First-principles data

Formula	System	Method	Remark	Mean initial-state Ti 2p binding-energy shift (relative to the mean line inside the electrode) [eV]	Lowest initial-state Ti 2p binding-energy shift (relative to the mean line inside the electrode) [eV]	Highest initial-state Ti 2p binding-energy shift (relative to the mean line inside the electrode) [eV]
a-Al2O3 between two TiN(001) contacts	model's 39 Ti atoms bonded to six N in the electrode in a stack	PBEsol on r²SCAN geometries	atoms' shifts narrowly missed their lab check; one small model of the interface; the stack has a lower, rebuilt form	-0.09	-0.24	0.03
m-phase ZrO2(010) film between TiN(001) contacts	model's 23 Ti atoms bonded to five N and one O in the electrode in a stack	PBEsol on r²SCAN geometries	atoms' shifts narrowly missed their lab check; one small model of the interface; the stack has a lower, rebuilt form; the stack's own moments are left out	0.12	-0.01	0.23
amorphous Ta2O5 sandwiched between TiN(001) electrodes with 5.2 additional O atoms/nm²	model's 39 Ti atoms bonded to six N in the electrode in a stack	PBEsol on r²SCAN geometries	atoms' shifts narrowly missed their lab check; one small model of the interface	0.08	-0.02	0.20
monoclinic HfO2(001) between Ti3AlC(001) electrodes	model's 40 Ti atoms bonded to four Al and two C in the electrode in a stack	PBEsol on r²SCAN geometries	atoms' shifts narrowly missed their lab check; one small model of the interface; the stack's own moments are left out	-0.13	-0.30	0.12